Simulation summary

| Formula | Space group | Method | Mean electronic dielectric constant ε∞ | Directionally averaged long-wavelength refractive index | Double refraction (ne − no) |
|---|---|---|---|---|---|
| tetragonal Na2ZrCl6 | I4/m | r2SCAN+D3(BJ)-ATM | 2.870 | 1.694 | 0.018 |